First-principles data

Crystal  Space group  Case  Method  Remark  Result
Ni4AlGe3  Im-3m  -  PET-OMat-S (machine-learned potential)  -  vt (polycrystal) 1.544 km s⁻¹; Debye temperature from elastic constants 224.2 K
Ag2SrSnCl6  No. 146  -  r2SCAN  -  εs 13
MgTiCuZn  F-43m  -  PBEsol  -  cell volume per atom 15 Å^3/atom
Ti3Pt4  No. 139  -  HSE06  without LO-TO splitting  ω_max(Γ) 283 cm^-1
VCoSi  F-43m  +2.4% biaxial strain in the (001) plane, other dimensions held  MS2  -  energy difference ΔE with respect to the unstrained lattice 20.90 meV atom⁻¹; direction-averaged in-plane stress σip (positive for tension) 10.24 GPa
Mo2SiGe3  No. 5  -  r2SCAN  -  theoretical energy gap 0.0 eV
dimanganese nitride (Mn2N)  No. 194  (0001)-plane biaxial strain: +1.2%  PBEsol  -  electronic DOS in a window of about ±0.2 eV centered on the Fermi energy 0.833 states/eV per atom; energy difference ΔE with respect to the unstrained lattice 4.805 meV atom⁻¹; direction-averaged in-plane stress σip (positive for tension) 7.717 GPa
MgLa2FeO6  No. 148  -  PBEsol  without LO-TO splitting  ω_max(Γ) 715 cm^-1